DFT results

Compound & Symmetry & System & Theory & Result \\
\hline
Rh2Ti & - & slab cut parallel to the (010) plane, ≈8 Å thick, Rh → Co substitution at the outermost Rh sites & GGA-PBEsol & density of states within about 0.2 eV of the Fermi level 0.999 states/eV per atom; spin polarisation near the Fermi level -46.09 %; largest spin moment on one atom 1.154 μB \\
Ba2TiRuO6 & P4/mmm & neutral Ru vacancy, 40-atom cell, from the pure elements & GGA-PBEsol & formation energy 2.87 eV \\
IrNb8 & I4/mmm & - & r2SCAN+SOC & volume 17.5 Å³ per atom \\
AgCd2GaSe4(100) surface & I-42m & 9.0 Å slab & GGA-PBEsol & ionization potential 5.80 eV \\